DFT results

rearranged form of bare monoclinic HfO2(001), then modified (O replaced by 2 F: 11.4 per nm²), recoil ejection of HfF4 from the surface, kick along the outward normal to the group HfF4 as a whole with ligands that it shared with its neighbours, which has 2 Hf-O, 1 Hf-F and 4 F-Hf bonds to the surface and whose Hf lies 1.22 Å below the highest atom, 1.06 nm² cell at 0 K, one trajectory after a recoil of 19.1 eV; r²SCAN molecular dynamics (remark: may be off, as the trajectory didn't conserve energy well); magnetization integrated over the atomic spheres of the HfF4 at 363.11 fs: 0.00 μB; magnetization integrated over the atomic spheres of the HfF4 at 410.8 fs: 0.00 μB; magnetization integrated over the atomic spheres of the HfF4 at 456.25 fs: 0.00 μB